First-principles data

According to PET-MAD-S 1.6 (machine-learned potential), a 2D slab of MgCdI3Cl has a heat of formation of -1.27 eV per atom. At the PET-OMAD-S (machine-learned potential) level, Pb3S2Se (space group Immm) shows a heat of formation of -0.54 eV per atom. According to SCAN, sodium lithium niobium oxide (NaLiNb2O6) (space group R3) (remark: doubtful: it includes the strain energy of another functional's geometry) has a heat of formation of -2.84 eV per atom. According to DFT-PBEsol, a 2D slab of molybdenum tungsten telluride (Mo3WTe8) has a heat of formation of -0.17 eV per atom.